{"formula": "InN", "sg": "F-43m", "case": "-2% isotropic strain within the (001) plane", "xc": "PET-OMat-S (machine-learned potential)", "strain energy [meV per atom]": 6.030, "direction-averaged in-plane stress σip (positive for tension) [GPa]": -3.051}